DFT results

We ran perturbation theory for the dielectric response (r²SCAN) on YInSe3 (space group R3m) and found that its clamped-ion dielectric constant ε∞ for polaron modeling is 6.93.

When Sr5BeNb36O96 (space group Pm) is calculated with r2SCAN meta-GGA, the clamped-ion dielectric constant ε∞ for polaron modeling is 5.02, the ε_static (polaron model input) is 32.7 and the ⟨ħω_LO⟩ is 80 meV.

When tungstenite (tungsten disulfide) (space group P63/mmc) is calculated with perturbation theory for the dielectric response (r²SCAN), the clamped-ion dielectric constant ε∞ for polaron modeling is 10.65.

We ran r2SCAN meta-GGA on Bi2 Mg1 O4 (space group C2/m) and found that its clamped-ion dielectric constant ε∞ for polaron modeling is 4.85, its ε_static (polaron model input) is 27.6 and its ⟨ħω_LO⟩ is 54 meV.

We ran perturbation theory for the dielectric response (r²SCAN) on spinel magnesium orthogermanate and found that its clamped-ion dielectric constant ε∞ for polaron modeling is 3.17.

We ran perturbation theory for the dielectric response (r²SCAN) on potassium hydrosulfide (space group P21/m) and found that its clamped-ion dielectric constant ε∞ for polaron modeling is 2.75.

We ran r2SCAN meta-GGA on Al2Se3 (space group Cc) and found that its clamped-ion dielectric constant ε∞ for polaron modeling is 5.34, its ε_static (polaron model input) is 8.4 and its ⟨ħω_LO⟩ is 34 meV.

When Cd8 S1 Se7 (space group F-43m) is calculated with r2SCAN meta-GGA, the clamped-ion dielectric constant ε∞ for polaron modeling is 6.43, the ε_static (polaron model input) is 10.0 and the ⟨ħω_LO⟩ is 26 meV.